First-principles data

ZrSiC2 (No. 186) by GGA-PBE => lattice constant a 3.377 Å, lattice constant c 10.94 Å
SnSiO4 (I41/amd), (110) surface, 4.6 Å film by GGA-PBE => surface energy 0.9 J/m²
aluminum nitride (AlN) (No. 187), 2D sheet, 1 layer by GGA-PBE => ionization energy 5.3 eV; vs experimental value: AlN (P63mc): ionisation energy = 9.5 eV (air-exposed epitaxial film, unchanged after sputter and anneal, synchrotron ARUPS)
GeSi5 (No. 12) by GGA-PBE => bulk modulus 84 GPa
ScAl3N4 (Pm-3m), neutral Al vacancy, 32-atom cell by GGA-PBE (remark: doubtful) => net spin moment of the cell 0.195 μB, largest spin moment on one atom 0.041 μB
δ-gallium selenide, 2D sheet, 2 layers by PBE+D3(BJ) => cleavage energy 0.3 J/m²
CdZnO2 (Pmc21), (010) surface, 12.1 Å film by GGA-PBE => surface energy 0.7 J/m²
HfZr2Se6 (No. 164), substitutional Nb on the Zr site (Nb_Zr), 25% Nb by LDA (remark: doubtful) => net spin moment of the cell 0.383 μB, largest spin moment on one atom 0.307 μB
1T-SnSe2 (P-3m1), sheet, 4 layers by PBE+D3 (remark: doubtful: the cell may not be fully relaxed) => electron affinity 5.4 eV; vs experimental value: SnSe2 (P-3m1): electron affinity = 5.18 eV (n-type)
zinc-blende GaP (F-43m), (110) surface, 5.8 Å film by GGA-PBE => ionization energy 5.4 eV; vs experimental value: ionisation energy = 5.98 eV (single crystal, (110) face, 1x1 surface)
SrCaTi2O6 (I-42m), Na substituting for Sr, 1 in 4 by r2SCAN+D3(BJ) => substitution energy 5.2 eV
InBP2(11-20) slab (No. 156), 3.7 Å film by GGA-PBE => surface energy 0.1 J/m²